Compound	System	Functional	Highest force resisting the escape of Mg from the surface [eV/Å]	Height gained by the magnesium atom at the force maximum [Å]	Zenith angle of the direction of travel as the ejected Mg clears the surface [deg]	Lateral kinetic energy of the Mg atom as it clears the surface [eV]	Ek(slab) when the Mg gets clear of the surface [eV]	Largest substrate-atom displacement u_max at the instant the emitted Mg gets clear [Å]
initially bare MgO(100), then modified (O replaced by 2 F: 2.8 per nm²)	recoil ejection of Mg from the surface, kick along the outward normal to the Mg atom, which has 4 Mg-F bonds to the surface and is outermost, 1.41 nm² cell at 0 K, one trajectory after a recoil of 16.22 eV	r2SCAN molecular dynamics	6.67	1.61	0	0.00	1.81	0.56